Simulation summary

Q: What does r2SCAN give for NbSiSb (P4/nmm) (remark: metallic, and in good metals electrons carry most of the heat)?
A: The electronic thermal conductivity by Wiedemann Franz at 300 K is 38 W/(m K), the longitudinal sound speed is 6.22 km/s, the transverse sound speed is 3.81 km/s, the mean sound speed is 4.20 km/s, the Debye temperature is 475 K and the minimum lattice thermal conductivity is 1.1 W/(m K).

Q: What does r2SCAN give for Sc6Pt13In4 (Im-3m)?
A: The states at Fermi level with spin-orbit coupling is 0.53 per eV per atom.

Task: estimate the r2SCAN+U result for Ni4AmO8 (C2/m).
Answer: site moments (Am) 4.83 μB

Task: estimate the r2SCAN result for SrCa4Mg (Pmma).
Answer: magnetisation 0.005 T and spin polarisation at Fermi level -1 %

Q: What does r2SCAN give for Ni12Al4C (P4/mmm)?
A: The log moment slope with log volume is 2.83 and the hydrostatic bulk modulus is 201 GPa.

Task: estimate the r2SCAN result for LiSr2Ge3 (Fmmm) (remark: metallic, and in good metals electrons carry most of the heat).
Answer: bulk over shear modulus 1.26, longitudinal sound speed 4.52 km/s, transverse sound speed 2.81 km/s, mean sound speed 3.10 km/s, Debye temperature 315 K and minimum lattice thermal conductivity 0.66 W/(m K)

Task: estimate the r2SCAN+rVV10 result for MnC12N4H8Se2Cl2 (P-1).
Answer: mean spins with what they induce (Mn) 5 μB

Q: What does r2SCAN give for ScPd14Au (P4/mmm)?
A: The plasma frequency is 4.59 eV, the rms Fermi velocity is 3.15 ×10⁵ m/s, the resistivity times mean free path is 9.09 ×10⁻¹⁶ Ω m², the lowest plasma frequency is 4.09 eV, the highest plasma frequency is 4.82 eV and the resistivity times mean free path along best axis is 8.47 ×10⁻¹⁶ Ω m².

Q: What does r2SCAN give for Fe2B (Fddd)?
A: The nearest neighbours (B–B) is 2.09 Å and the nearest neighbours (Fe–B) is 2.18 Å.

Q: What does r2SCAN give for LaMgPd (Pnma)?
A: The unscreened plasma energy of free electrons is 3.43 eV, the least unscreened plasma energy over polarisations is 2.56 eV, the lowest plasmon is 11.11 eV, the plasmonic quality −ε1/ε2 at 633 nm is 0.34, the sunlight absorbed by an opaque piece is 39 % and the daylight through a 10 nm film is 33 %.

Task: estimate the r2SCAN+SOC result for double perovskite La2MgSnO6.
Answer: valence spin splitting 0.00 meV, valence spin splitting coefficient α 0.00 eV Å, conduction spin splitting 0.00 meV and conduction spin splitting coefficient α 0.00 eV Å

Q: What does r2SCAN give for VRh2Cu (Fm-3m)?
A: The states at the Fermi level per eV per atom of its element (V 3d) is 0.35, the states at the Fermi level per eV per atom of its element (Rh 4d) is 0.27 and the states at the Fermi level per eV per atom of its element (Cu 3d) is 0.026.